First-principles data

Q: What does r²SCAN give for Ca2Sc2O5 (Pbam) (at 6 GPa)?
A: The theoretical smallest direct gap is 3.887 eV.

Q: What does OFR2 give for As2Se4SnTe (P1) (on the lattice of Sb2SnTeSe4)?
A: The theoretical smallest direct gap is 1.103 eV.

Task: estimate the DD-r²SCANH result for Cl3Si (R-3).
Answer: theoretical smallest direct gap 8.727 eV

Q: What does HSE12 give for AgCNSe (Pnnm) (-1.2% biaxial strain in the (010) plane)?
A: The theoretical smallest direct gap is 3.490 eV.

Q: What does HLE17 give for HgMg2S2Te (Cmc2_1)?
A: The theoretical smallest direct gap is 2.308 eV.

Q: What does HSE give for AuBrCuI (P3m1)?
A: The theoretical smallest direct gap is 1.273 eV and the hole mass (harmonic mean over directions) is 0.527 m_e.

Task: estimate the r²SCANh result for AlGaSe4Sr (P4/nbm).
Answer: theoretical smallest direct gap 3.152 eV

Q: What does HSE06@PBE give for BrCl2K3 (P-3m1)?
A: The theoretical smallest direct gap is 5.810 eV.

Q: What does HSE06+D3(BJ) give for C6H3F5O3Se (P-1)?
A: The theoretical smallest direct gap is 4.870 eV.

Task: estimate the r²SCAN result for CaF6Te (C2/m).
Answer: theoretical smallest direct gap 4.861 eV

Q: What does r²SCAN give for Cs2SiH6 (Fm-3m) (+2% uniaxial strain along [001])?
A: The theoretical smallest direct gap is 3.124 eV.

Q: What does HSE give for Ga3AlBAs5 (R3m)?
A: The theoretical smallest direct gap is 0.663 eV and the hole mass (harmonic mean over directions) is 0.166 m_e.